Computed values

## PbTiS3 (space group P4mm)
LAK results
heat of formation: -1.14 eV/atom

## zinc-blende aluminum phosphide, under uniaxial strain of +1% in the [111] direction
PBEsol results
atomic volume: 20.6 Å³/atom